{"compound": "amorphous SiO2 surface with OH at an areal density of 4.1 nm⁻²", "system": "reacted Ta(NMe2)5 (turned into C10H31N5Ta (with H from the slab, on O)), surface coverage 0.69 nm⁻²", "method": "r²SCAN on r²SCAN+rVV10 geometries", "remark": "one small patch, and a learned potential made the glass; the surface is metastable, as it has a lower form; other products may be lower", "vacuum level (VL) shift due to the adsorbate, referenced to the adsorbate-free surface [eV]": -0.49}